Computed values

Crystal  Symmetry  Case  Functional  Computed width of the largest electronic gap close to E_F [eV]  Computed E_LUMO − E_HOMO [eV]
MgCd6ZnS8  P-42m  neutral Mg_{Cd} (site 1 of 3), 32-atom simulation cell  DD-RSH-CAM  3.025  3.025
WMoTe4  P-6m2  Se_{Te} (next to 3 Mo), 1 in every 16 substituted  HSE06@PBE  1.151  1.151
RhPCl2  -  As_{P} in a sheet, 1 in every 9 substituted  PBEsol  1.816  1.816
PbTi2SnO6  Amm2  -  HSE06  2.371  2.371